DFT results

rev-vdW-DF2 gives atomically adsorbed hydrogen on Br-covered Al3Ti(110) (Al-terminated, initial Br coverage 8.6 per nm²) (1.4 nm² cell) (remark: the surface itself rearranges; the layer rearranges into a lower form than its reference; the layer has a lower arrangement that the search missed; may include a further rebuilding of the surface) a minimum adsorbate–surface H–Ti distance of 1.81 Å and a minimum adsorbate–surface H–Al distance of 1.84 Å.